DFT results

We ran DFT-LDA on InZnBa$_{3}$Ge$_{2}$ in C2/c (remark: doubtful: it includes the strain energy of another functional's geometry) and found that its energy of mixing from Ba3Zn2Ge2 and Ba3In2Ge2 in the Immm structure is 5.428 meV/atom.